Computed values

At the r2SCAN on r2SCAN+rVV10 geometries level, a surface Ru atom (bonded to 9 Ru, and to F of the adsorbate; 1.2 Å below the adsorbate-free surface's top heavy atom; one of 2 alike) beside reacted XeF2 (split into Xe (on Ru) and 2 × F (on Ru)) on Ru(0001)-(2×2) with 0.25 ML of O in hcp sites (adsorbate coverage of 0.99 per nm²) (remark: other products may be lower) shows a net Bader charge of the ruthenium atom in the ground state of 0.33 e and a Ru Bader charge (core-hole state, incl. hole charge) of 0.00 e.
According to r2SCAN on r2SCAN+rVV10 geometries, a surface Ru atom (bonded to 6 Al and 4 Ru, and to Ti and I of the adsorbate; 0.2 Å above the adsorbate-free surface's top heavy atom) beside intact adsorbed TiI4 on pristine RuAl(110) (adsorbate coverage of 1.00 per nm²) (remark: partly dissociated, with a bond stretched by over 18%; at best metastable, as a reacted form is lower) has a net Bader charge of the ruthenium atom in the ground state of -1.61 e and a Ru Bader charge (core-hole state, incl. hole charge) of -1.49 e.
At the r2SCAN on r2SCAN+rVV10 geometries level, a Ru atom (bonded to 7 C) of intact adsorbed tricarbonyl(1,3-cyclohexadiene)ruthenium on Mo(110)-(2×1)-O (θ = 1/2, 3-fold hollow sites) (adsorbate coverage of 0.89 per nm²) (remark: at best metastable, as a reacted form is lower) shows a net Bader charge of the ruthenium atom in the ground state of 0.69 e, a Ru Bader charge (core-hole state, incl. hole charge) of 0.28 e and an extra electrons in the adsorbate's Bader volumes with the core hole relative to the ground state (overestimate of charge transfer) of 0.95.
According to r2SCAN, an extra Ru atom in organosilicate glass (SiCOH) with CH2 as a quarter of its bridges (charge -1, mean over cells' lowest sites) (remark: the glass is a bond-switching model) has a net Bader charge of Ru of 0.17 e and a total magnetization of 1 Bohr magnetons.
According to r2SCAN, Ru_Ti at the (111) CTB with a cation twin plane in TiN in Fm-3m, cubic has a Bader charge of Ru at the site nearest the fault plane of 0.51 e, a d_NN(Ru), site closest to fault plane of 2.088 Å, a Bader charge of Ru far from the fault of 0.98 e, a nearest-neighbor distance of Ru far from the fault of 2.145 Å and a relaxation volume at a bulk-like site far from the fault plane of 0.7 Å³.